Calculated properties

Calculations on Si1 Te4 Zn2 (No. 82) with DFT-r2SCAN yield an E$_{f}$ of -0.35 eV atom⁻¹.

With DFT-r2SCAN, we obtain for Ti6SiN4 (Cmcm) an E$_{f}$ of -1.62 eV atom⁻¹.

With DFT-r2SCAN, we obtain for weberite-type Ho$_{3}$TaO$_{7}$ an E$_{f}$ of -3.76 eV atom⁻¹.

Calculations on La2GaN3 (C2/c) with r²SCAN+rVV10 yield an E$_{f}$ of -1.33 eV atom⁻¹.

Calculations on calcite-type GaBO3 (R-3c) with DFT-HSE06 yield an E$_{f}$ of -2.23 eV atom⁻¹.

In experiments on GeSe (Pnma), the formation enthalpy is -50.3 kJ/mol (298.15 K). With r²SCAN+D4, we obtain for rhombohedral germanium selenide an E$_{f}$ of -0.19 eV atom⁻¹.

Calculations on Ag2 Ba1 Cu1 O8 V2 (No. 2) with DFT-r2SCAN yield an E$_{f}$ of -1.99 eV atom⁻¹.

With DFT-r2SCAN, we obtain for ordered ScMg$_{0.5}$Hg$_{0.5}$ (No. 225) an E$_{f}$ of -0.27 eV atom⁻¹.

Calculations on S1 Si3 Th4 (No. 65) with DFT-r2SCAN yield an E$_{f}$ of -1.09 eV atom⁻¹.

With DFT-r2SCAN, we obtain for arsenopyrite (iron arsenic sulfide) an E$_{f}$ of -0.36 eV atom⁻¹.

With DFT-r2SCAN, we obtain for Co1 Th1 Y2 (No. 62) an E$_{f}$ of -0.11 eV atom⁻¹.

With DFT-r2SCAN, we obtain for BaNi2Sn2 (P4/nmm) an E$_{f}$ of -0.36 eV atom⁻¹.

With DFT-r2SCAN, we obtain for Ag2 Au5 (No. 15) an E$_{f}$ of -0.05 eV atom⁻¹.

With DFT-r2SCAN, we obtain for Ba9Y2Si6O24 (R-3) an E$_{f}$ of -3.33 eV atom⁻¹.

Calculations on Ba6 Mo3 O18 W1 (No. 146) with DFT-HSE06 yield an E$_{f}$ of -2.60 eV atom⁻¹.

With HSE06+D3, we obtain for Ge(TeO3)2 (P21/c) an E$_{f}$ of -1.25 eV atom⁻¹.

With HSE06+D3, we obtain for I1 In1 S4 Sb2 (No. 12) an E$_{f}$ of -0.45 eV atom⁻¹.

With DFT-r2SCAN, we obtain for Al4 Zn1 (No. 166) an E$_{f}$ of 0.02 eV atom⁻¹.

With r²SCAN+rVV10, we obtain for Ba3Ge2Se7 (P21/c) an E$_{f}$ of -1.44 eV atom⁻¹.

Calculations on Cu1 Ga1 S1 Se1 (No. 9) with DFT-HSE06 yield an E$_{f}$ of -0.68 eV atom⁻¹.

Calculations on Al3 Ca2 Pt4 (No. 64) with DFT-r2SCAN yield an E$_{f}$ of -1.12 eV atom⁻¹.

Calculations on Cd(C$_{4}$H$_{3}$O$_{2}$N$_{2}$)Cl·H$_{2}$O (No. 14) with r²SCAN+rVV10 yield an E$_{f}$ of -0.62 eV atom⁻¹.

With r²SCANh, we obtain for Hg1 Te2 Tl2 (No. 55) an E$_{f}$ of -0.28 eV atom⁻¹.

With r²SCAN+rVV10, we obtain for Ag7 Co1 S8 Sb8 (No. 1) an E$_{f}$ of -0.10 eV atom⁻¹.

With DFT-r2SCAN, we obtain for Al3 C4 Zr2 (No. 194) an E$_{f}$ of -0.61 eV atom⁻¹.

Calculations on S2 Sc4 Se1 (No. 63) with DFT-r2SCAN yield an E$_{f}$ of -1.69 eV atom⁻¹.

With vdW-DF-cx, we obtain for Ta1 Te3 (No. 63) an E$_{f}$ of -0.30 eV atom⁻¹.

With DFT-r2SCAN, we obtain for F1 Li1 N8 Si4 Sr4 (No. 104) an E$_{f}$ of -1.61 eV atom⁻¹.

With DFT-r2SCAN, we obtain for Bi1 Cs1 Te2 (No. 166) an E$_{f}$ of -0.74 eV atom⁻¹.

Calculations on Ba3 Nb2 O7 (No. 139) with r²SCAN+rVV10 yield an E$_{f}$ of -3.15 eV atom⁻¹.

Calculations on Heusler ScPd$_{2}$Al (No. 225) with DFT (LDA) yield an E$_{f}$ of -0.99 eV atom⁻¹.

Calculations on Mg3 Mo1 O6 (No. 146) with DFT-r2SCAN yield an E$_{f}$ of -2.66 eV atom⁻¹.